Simulation summary

With RPBE, we obtain for an isolated Co adatom on Ta(110) under 1.5% biaxial compressive strain (remark: not checked against measurements; functionals disagree on its spin) an activation energy for adatom hopping along the easiest direction of 0.496 eV.